DFT results

ZrSi2 (Cmcm), C49 structure, axes c < a < b, in shear on (010) along [100], other stresses relaxed
functional: DFT (r2SCAN)
shortest Zr–Si bond length at peak stress among bonds present in the unstrained crystal: 2.68 angstrom
length of the longest original Zr–Si bond at the stress maximum: 3.38 angstrom
smallest silicon–silicon separation at maximum stress between atoms that were neighbours at zero strain: 2.42 angstrom
maximum Si-Si distance at maximum stress among pairs that are neighbors at zero strain: 2.59 angstrom